Calculated properties

Q: What does r²SCAN+rVV10 give for bis(ethylcyclopentadienyl)ruthenium adsorbed on a full inhibitor layer of chlorotrimethylsilane (bound by SiMe3Cl → SiC3H8Cl* + ½ H2; 2.5 per nm²), less one molecule per cell, on bare Ru(0001) (1.57 nm² cell) (remark: a better pose may have been missed; the inhibitors move aside, over an unknown barrier)?
A: The closest approach of the molecule's C to any surface Ru atom is 2.40 angstrom, the minimum adsorbate–surface Ru–Ru distance is 2.58 angstrom, the Ru height of the precursor above the pristine layer's top heavy atom is -2.3 angstrom and the net Bader charge on the adsorbed molecule is -0.09 e.